Simulation summary

Q: What does HSE06 give for tungsten substituting for gallium together with added fluorine near the amorphous Al₂O₃/amorphous InGaZnO₄ interface (6.7 Å into the amorphous InGaZnO4 from interface 1) (remark: one site in one model; includes a wider rearrangement of the stack; not checked against measurements)?
A: The E_B, positive when bound, relative to interstitial F 6.3 Å deep in amorphous InGaZnO₄, E_F = E_VBM of amorphous InGaZnO₄ is -2.33 eV, the E_bind (> 0 if bound) relative to interstitial F 6.3 Å into amorphous InGaZnO₄, E_F at mid-gap (a-InGaZnO₄) is 0.29 eV and the fluorine binding energy with respect to interstitial F 6.3 Å into amorphous InGaZnO₄ (positive = bound), Fermi level at the conduction-band minimum of amorphous InGaZnO₄ is 0.42 eV.

Q: What does r2SCAN+rVV10//rev-vdW-DF2 give for the reaction Al(Me-amd)* → Al* + Me-amd* on Al/Sc-terminated Al3Sc(111) (Me-amd: N,N'-dimethylacetamidinate) (remark: this method puts whole depositions too far uphill)?
A: The reaction energy for separately adsorbed reactants and products is -0.04 eV.

Q: What does ωB97M-V//r2SCAN+rVV10 give for the reaction Mo(CO)5* + H2 → Mo(CO)5(H2) (which leaves the surface) on AlN(0001), with NH2 on three in four of the top Al atoms and NH3 on the rest, carrying the product of Mo(CO)6 → Mo(CO)5* + CO (1.00 nm² cell) (remark: not checked against measurements; the polar slab has an unscreened field)?
A: The ΔE‡ (from the adsorbed state) is 0.91 eV, the transition-state energy relative to the separated reactants is 0.82 eV, the reaction energy from the separated reactants to the adsorbed products is 0.20 eV, the overall energy change of reaction from isolated reactants to isolated products is 0.70 eV and the product desorption energy is 0.50 eV.

Q: What does a collision-limit estimate on ωB97M-V//PBE0-D3(BJ) give for the gas-phase reaction Mo(C2H4)(CO)5 → Mo(C2H4)(CO)4 + CO (remark: not checked against measurements)?
A: The upper bound on log10(k∞/s⁻¹) at 200 °C is 3.2, the upper bound on log10(k∞/s⁻¹) at 300 °C is 5.8 and the upper bound on log10(k∞/s⁻¹) at 400 °C is 7.7.

Q: What does r²SCAN give for InGaZnO4 (R3m) with Ti on 11.1% of the Zn sites (1.4×10²¹ cm⁻³) (crystal with Ga and Zn in separate layers, periodic array of neutral dopants, at the undoped r2SCAN lattice, no spin-orbit coupling) (remark: not checked against measurements; the Fermi level is uncertain; dopant states pin the Fermi level, so the carrier count is an estimate)?
A: The E_F − E_CBM is 1.395 eV.

Q: What does r²SCAN give for interstitial C at the Σ9 (221)[1-10] symmetric tilt grain boundary in CsCl-type RuAl (1.25 solute atoms per nm²) (remark: not checked against measurements)?
A: The segregation energy from the same sort of site in bulk RuAl (negative if bound) at the most stable site is -0.97 eV.

Q: What does CCSD(T)//PBE0-D3(BJ) give for the gas-phase reaction Rh(allyl)(chd) → Rh(allyl) + chd (chd: 1,3-cyclohexadiene) (remark: not checked against measurements)?
A: The bond dissociation enthalpy at 298 K is 249.3 kJ mol⁻¹.

Q: What does DD-PBE0 on r2SCAN geometries give for an extra Sn atom in amorphous SiOₓ with x = 1.5 (Fermi level at mid-gap) (remark: not checked against measurements; the glass is a bond-switching model; no lower charge was tried)?
A: The equilibrium charge state is 0.00 e.

Task: estimate the HSE06 result for Gd at the Hf position (Gd(Hf)) in monoclinic hafnium dioxide in P2₁/c, No. 14.
Answer: nearest-neighbor Gd-O distance (charge state +1) 2.18 Å and Δr(Gd) from the lattice site, q = +1 0.18 Å

Q: What does HSE06 give for a W interstitial (Wᵢ) in ScAl₇N₈ in Cm, No. 8 (an ordered alloy)?
A: The nearest-neighbor W-N distance (charge state +6) is 1.82 Å, the nearest-neighbor W-N distance (charge state +5) is 1.83 Å, the nearest-neighbor W-N distance (charge state +4) is 2.01 Å, the nearest-neighbor W-N distance (charge state +3) is 2.12 Å, the nearest-neighbor W-N distance (charge state +2) is 2.14 Å and the nearest-neighbor W-N distance (charge state +1) is 2.26 Å.

Task: estimate the r²SCAN result for wurtzite AlN with Er on 50% of the cation sites (stress-free, one quasi-random Al24Er24N48 cell) (remark: the same calculation in r2SCAN+rVV10 missed its lab check).
Answer: high-frequency dielectric constant perpendicular to the c axis 5.40 and ε_∞ parallel to c 5.58

Task: estimate the PBEsol result for the band of the antisymmetric stretch of H bonded to two Si (one mode per cell) at the reacting site after the step SiH2Cl* → SiH* + HCl(g) (at two bonded surface atoms (Ge-SiH2Cl and Ge-H)) on otherwise H-covered Si(110) (1.3 nm² cell) (remark: the product may have lower forms).
Answer: harmonic frequency ω 1587 cm^-1

Task: estimate the RPBE//rev-vdW-DF2 result for the reaction TiBr4* → TiBr3* + Br* on Si-terminated C54-TiSi2(111) precovered with 8.8 Br per nm² (1.36 nm² cell) (remark: the surface itself rearranges; it may split as it lands; the layer has a lower arrangement that the search missed; the barrier may be too high, as the path starts above the reactants' lowest state; the layer rearranges into a higher form than its reference, and a lower one may exist; the search may have missed a lower arrangement of the layer; may include a further rebuilding of the surface; the layer is metastable; DFT didn't follow the whole path; the reactant is unbound in this method, so this means little).
Answer: activation barrier relative to the adsorbed reactant 3.85 eV

Task: estimate the r2SCAN+rVV10 result for the reaction H* + H* → H2(g) (recombinative desorption) at two neighbouring top atoms (B-H and Ga-H) on H-covered GaN(0001) surface (H on three top atoms in four, 1.05 nm² cell) (remark: not checked against measurements).
Answer: energy change of reaction, final state = separated products 1.83 eV, ΔE_rxn (adsorbed products, before desorption) 1.72 eV and E_des of the gaseous product 0.11 eV

Q: What does HSE06 ΔSCF on r2SCAN+rVV10 geometries give for a C atom (in C3H9Si; bonded to 3 H and Si; one of 3 alike) of the adsorbed product of the step SiMe3(NMe2) → SiMe3* + NMe2* on bare wurtzite ZnO(10-10) (coverage 0.75 per nm²) (remark: not checked against measurements; the product may have lower forms)?
A: The C 1s core-level shift (CLS) from the C site with 3 H and one Si as nearest neighbors in an isolated DMATMS molecule is -0.19 eV.

Task: estimate the PBEsol result for the polar Pca2₁ phase of HfO₂ with 12.5 cat.% Sc and 12.5 cat.% Nb (stress-free, one quasi-random Hf24Sc4Nb4O64 cell, uniform polarization reversal through the tetragonal structure) (remark: not checked against measurements).
Answer: ferroelectric switching barrier 71.2 meV per formula unit, energy offset of the reversed-polarization state from the starting state, without dopant migration -0.7 meV per formula unit and half of the polarisation reversal 2P_s along the c-axis 55.7 μC/cm2